We ran TASK on near-interfacial V_O in an amorphous Al2O3/InGa3Zn2O8 bilayer, both layers amorphous (2.0 Å into the amorphous Al2O3 from interface 1) (remark: one site in one model; shallow levels aren't counted; the defect moves or rebonds away from this site; a lower structure may be missing) and found that its stable charge across the gap of amorphous InGa3Zn2O8 is 2 e.